Computed values

## Mg3TiO4 (P-3m1)
r2SCAN+U results
K0: 165 GPa

## LiMnN (P4/nmm)
r2SCAN meta-GGA results
K0: 96 GPa